We ran r²SCAN on Ti2Pd2Sn in Cmcm and found that its Fermi-level density of states g(E_F) in the presence of SOC is 0.51 per eV per atom.
When Ca2Pt3CuSn4 in P-4m2 is calculated with r²SCAN, the Fermi-level density of states g(E_F) in the presence of SOC is 0.40 per eV per atom.
We ran r2SCAN+rVV10 on LaYBiAs in R3m and found that its Fermi-level density of states g(E_F) in the presence of SOC is 0.15 per eV per atom.
When ScW2Mo8 in C2/m is calculated with r²SCAN, the Fermi-level density of states g(E_F) in the presence of SOC is 0.50 per eV per atom.
We ran r²SCAN on V4WMo3 in Pmmm and found that its Fermi-level density of states g(E_F) in the presence of SOC is 0.65 per eV per atom.
We ran r²SCAN on HfAu6In in C2/m and found that its Fermi-level density of states g(E_F) in the presence of SOC is 0.21 per eV per atom.
We ran r²SCAN on Mn2Pd3Pt3 in Pmmm and found that its Fermi-level density of states g(E_F) in the presence of SOC is 0.83 per eV per atom.
We ran r²SCAN on ZrPt3Al2 in P63/mmc and found that its Fermi-level density of states g(E_F) in the presence of SOC is 0.33 per eV per atom and its cohesive energy per atom with spin-orbit coupling (SOC) is 5.86 eV atom⁻¹.
When Ba3AgBi6Se13 in P21/m is calculated with r2SCAN+rVV10, the Fermi-level density of states g(E_F) in the presence of SOC is 0.28 per eV per atom.
When Ag3Sn in Cmcm is calculated with r²SCAN, the Fermi-level density of states g(E_F) in the presence of SOC is 0.25 per eV per atom.
When YUAsO in P4/nmm is calculated with r²SCAN, the Fermi-level density of states g(E_F) in the presence of SOC is 0.57 per eV per atom.
When FePd6Pt5 in Immm is calculated with r²SCAN, the Fermi-level density of states g(E_F) in the presence of SOC is 1.07 per eV per atom.
When BaCePb in P4/nmm is calculated with r²SCAN, the Fermi-level density of states g(E_F) in the presence of SOC is 0.60 per eV per atom.
When Li4PdHgSn2 in P-4m2 is calculated with r²SCAN, the Fermi-level density of states g(E_F) in the presence of SOC is 0.25 per eV per atom.
When Pd2AuAs in Cmcm is calculated with r²SCAN, the Fermi-level density of states g(E_F) in the presence of SOC is 0.28 per eV per atom.
When TaPt12Sn3 in P4/mmm is calculated with r²SCAN, the Fermi-level density of states g(E_F) in the presence of SOC is 0.22 per eV per atom.
We ran r²SCAN on Zr11Sb18 in I-42d and found that its Fermi-level density of states g(E_F) in the presence of SOC is 0.30 per eV per atom.
When NiIr2Cu in I-4m2 is calculated with r²SCAN, the Fermi-level density of states g(E_F) in the presence of SOC is 0.91 per eV per atom and the cohesive energy per atom with spin-orbit coupling (SOC) is 5.26 eV atom⁻¹.
We ran r2SCAN+rVV10 on BaHf4S8 in R-3m and found that its Fermi-level density of states g(E_F) in the presence of SOC is 0.32 per eV per atom.
When CaMgSn in P-62m is calculated with r²SCAN, the Fermi-level density of states g(E_F) in the presence of SOC is 0.007 per eV per atom.
We ran r2SCAN+rVV10 on Cu2GeTe3 in Cc and found that its Fermi-level density of states g(E_F) in the presence of SOC is 0.08 per eV per atom.
We ran r²SCAN on TaNb15 in Cmmm and found that its Fermi-level density of states g(E_F) in the presence of SOC is 1.37 per eV per atom and its cohesive energy per atom with spin-orbit coupling (SOC) is 6.43 eV atom⁻¹.
When La4SnBiN in Cmcm is calculated with r2SCAN+rVV10, the Fermi-level density of states g(E_F) in the presence of SOC is 0.49 per eV per atom.
When CrAu6Ga in Fmmm is calculated with r²SCAN, the Fermi-level density of states g(E_F) in the presence of SOC is 0.35 per eV per atom.